Simulation summary

According to r2SCAN+rVV10, the (021) surface of K2Pb2Te3 (C2/c) has a surface formation energy of 0.3 J m-2.